DFT results

atomic O coadsorbed with 9.4 preadsorbed CO per nm² on Rh(211), 1.07 nm² cell by rev-vdW-DF2 → closest O(ads)–Rh(surf) contact 1.94 Å